Within PBEsol ΔSCF on r2SCAN+rVV10 geometries, a surface Ni atom (bonded to 6 Al and 4 Ni, and to O of the adsorbate; 0.2 Å below the adsorbate-free surface's top heavy atom) beside intact adsorbed OH on bare NiAl(110) (coverage 1.08 per nm²) (remark: its lab check passed, but had no case like this) is found to have an EB(Ni 2p3/2) (EF = 0, calibrated to one experimental line) of 852.29 eV and a Ni 2p3/2 binding energy shift relative to the substrate peak of -0.58 eV.

A surface Ni atom (bonded to 4 Si, and to N of the adsorbate; 0.1 Å above the adsorbate-free surface's top heavy atom) beside intact adsorbed N2O on clean (010) face of orthorhombic NiSi (Pnma, shortest axis b) (adsorbed at an areal density of 0.89/nm²) was studied in r2SCAN ΔSCF on r2SCAN+rVV10 geometries (remark: its lab check passed, but had no case like this; the thin slab distorts; the surface is metastable, as it has a lower form; its calibration, in a metal, may not carry over; at best metastable, as a reacted form is lower; a bond of the surface opens), where its EB(Ni 2p3/2) (EF = 0, calibrated to one experimental line) equals 852.96 eV.